First-principles data

crystal, symmetry, case, method, remark, volumetric change [%]
Cs2Pb2Cl3I3, "P-4m2, tetragonal", at p = 6 GPa, DFT-PBE, -, -19.44
SrAl2HfO6, "P4/mmm, tetragonal", at p = 6 GPa, DFT-PBE, -, -2.856
CuCrNI, "R3m, rhombohedral", at p = 1 GPa, rev-vdW-DF2, not the ground state, -2.127
WMoCo6, "P-6m2, hexagonal", at p = 10 GPa, DFT-PBE, -, -3.375
Hf2S, "P6_3/mmc, hexagonal", at p = 4 GPa, DFT-PBE, -, -2.804
Ca2ZnO2Cl2, "I4/mmm, tetragonal", at p = 15 GPa, DFT-PBEsol, -, -13.39
HfTiO4, "R-3m, rhombohedral", at p = 10 GPa, DFT-PBEsol, -, -3.410
Hf3Ti3C4, "P3m1, trigonal", at p = 16 GPa, DFT (r2SCAN), -, -8.693
SnReS3Se, "P3m1, trigonal", at p = 1.5 GPa, rVV10, -, -3.594
Cd3BiNAs2, "P-6m2, hexagonal", at p = 1.5 GPa, DFT (r2SCAN), -, -2.405
Zn2HfSnO6, "R3, rhombohedral", at p = 16 GPa, DFT-PBEsol, -, -7.145
InGaAl2N4, "I-4, tetragonal", at p = 7.5 GPa, DFT-PBEsol, -, -3.780
La2PbHfO6, "R-3, rhombohedral", at p = 4 GPa, DFT-PBE, -, -4.224
Sc2O2Se, I4/mmm, at 9 GPa, DFT-PBEsol, -, -7.123
Ta3SeI7, "P6_3mc, hexagonal", at p = 2 GPa, PBE+D3(BJ), -, -5.351
GaAlNP, R3m, at 6 GPa, DFT-PBE, -, -5.229